Simulation summary

We ran rev-vdW-DF2 on the band of the umbrella of CH3 bonded to O (mixed with the antisymmetric deformation of CH3 bonded to O; 3 modes per cell) at the reacting site after the step O-H* + Si(nPr)(OMe)3 → O-Si(nPr)(OMe)2* + MeOH on α-cristobalite SiO2(101) slab bearing 4.9 single silanols (≡Si-OH) per square nanometer of surface (cell area 1.6 nm²) (remark: not checked against measurements; the product may have lower forms) and found that its IR intensity per cell with the field normal to the surface is 3.3 km/mol.

We ran HSE06 on lanthanum at an interstitial site in 4H-SiC (space group P6_3mc, #186) (lowest-energy state along the hop path) (remark: not checked against measurements) and found that its relaxation volume (charge state +3, electron reservoir at the VBM) is 25.9 Å^3 and its relaxation volume in charge state +3 with the Fermi level at the conduction band minimum is 27.0 Å^3.